Simulation summary

formula; symmetry; case; functional; result
Ba3Rh4Pb4; I4/mmm; (001) surface; PBE; surface energy γ 0.17 J/m2
CaZnSe2; P-4m2, No. 115; -; r²SCAN+rVV10; atomic volume 23.4 Å³ per atom
Cs2Li2SiO4; P-1, No. 2; -; r2SCAN; atomic volume 17.5 Å³ per atom
Ra2Ca(O2)3; C2/c, No. 15; -; r²SCAN+rVV10; atomic volume 15.9 Å³ per atom
PbMgF6; R-3, No. 148; (01-15) surface plane; the study of adsorption in HSE06+D4 (starting from r²SCAN's structures); HSE06-D4 adsorption energy of CO -0.60 eV
Nb4CuSn2Si; I4/mcm, No. 140; -; r2SCAN; magnetization M 0.00 μB/atom
MgIn2Se4; Imma; (110) surface; HSE06, with the vacuum from r²SCAN+rVV10; "HSE06 ionization potential of the most stable surface 6.28 eV; electron affinity (EA) from the HSE06 hybrid functional 5.14 eV"
Bi2ScO4Cl; P4/mmm, No. 123; -; r2SCAN; formation energy -2.13 eV atom⁻¹